Computed values

Crystal & Case & Method & Remark & XPS chemical shift ΔEb of the In 3d level relative to its mean in the defect-free film [eV] \\
\hline
amorphous phase of InGaZnO4 (3 K/ps quench) & In atom (neighbours O at 2.04, 2.09, 2.11, 2.18 and 2.27 Å; nearest metal Ga at 2.84 Å), sample 1, generated by quenching, no defect introduced & LAK ΔSCF on r²SCAN geometries & not checked against measurements; a learned potential made the glass & 0.21 \\